DFT results

Within r2SCAN meta-GGA, fluorine at an interstitial site (F_i) in ZnInGaO4 (IGZO) in R3m (ordered cell, defect charge -1) is found to have an on-site force constant of F (softest direction) of 4.6 eV/Å², an on-site force constant of F (intermediate direction) of 21.5 eV/Å² and an on-site force constant of F (stiffest direction) of 21.5 eV/Å².